Task: estimate the r2SCAN meta-GGA result for cleavage through a sheet of Ag on Cu sites in the (111) plane of Cu [Fm-3m] (2.01 Ag per nm² or 1 per 9 primitive cells of the plane, neutral cell, cut between atomic planes 2.06 Å apart) (remark: this method missed its lab check).
Answer: relaxed ΔW$_{sep}$ per Ag atom (bulk-to-surface E$_{seg}$, negative if embrittling) -0.58 eV and change in relaxed work of separation ΔW$_{sep}$/W$_{sep}$,0 relative to the pure crystal -5.9 %